formula, case, functional, remark, result
Mo(110) with 3.6 F/nm² on the terrace, "etch step *MoOF + *F → MoOF2(g) (the Mo is an adatom, and takes F from the terrace), 1.12 nm² supercell", RPBE//r2SCAN+rVV10, not checked against measurements; a higher saddle may lie on the way; a lower path may exist, "kinetic barrier 0.71 eV; barrier for the reverse step, starting from the adsorbed products -0.01 eV"
"H-covered Si0.75Ge0.25(001)-2×1, strained to the lattice of Si (−1.0%)", "reaction H* + H* → H2(g) (recombinative desorption) at the two atoms of one dimer (Si-H and Ge-H), 2.36 nm² cell", ωB97M-V//r2SCAN+rVV10 with a CCSD(T) cluster correction, r2SCAN+rVV10 missed its lab check on barriers; a higher saddle may lie on the way; one random arrangement of the alloy; other bonds change too; the surface rearranged as it relaxed, ΔE‡ 2.53 eV; ΔE‡_rev (adsorbed products) 0.71 eV
clean AlN(10-10) surface, "reaction Zn (adatom) + Al (top layer) → Zn (top layer) + Al (adatom) (an adatom's exchange into the top layer), 1.23 nm² supercell", ωB97M-V//r2SCAN+rVV10, not checked against measurements, ΔE‡ 2.34 eV; reverse barrier 0.76 eV
amorphous Al2O3 with 7.2×10¹⁴ OH/cm², "reaction HfCp(OMe)3 → Hf(C5H5)(OMe)2* + OMe* (HfCp(OMe)3 = (cyclopentadienyl)trimethoxohafnium), surface cell area 1.11 nm²", ωB97M-V//r2SCAN+rVV10, r2SCAN+rVV10 missed its lab check on barriers; a lower path may exist; crowded by its periodic images; one patch of a glass that a learned potential made; the slab has a lower form, activation barrier from the adsorbed state 0.36 eV; saddle-point energy relative to the isolated reactants -1.75 eV